| Formula | Case | Functional | Remark | Bond length Si-Cl [Å] | Bond length Si-Si [Å] | Bond length Si-O (to the adsorbate) [Å] |
|---|---|---|---|---|---|---|
| Si(100)-(2×1) with two Cl atoms per dimer, one at each end | surface Si atom (bonded to Cl and 2 Si, and to O of the adsorbate; 1.9 Å below the adsorbate-free surface's top heavy atom; one of 2 alike) beside reacted SOCl2 (split into Cl2S (with no bond to the surface) and O (on Si)), coverage = 0.85/nm2 | r2SCAN+rVV10 | other products may be lower | 2.04 | 2.35 | 1.64 |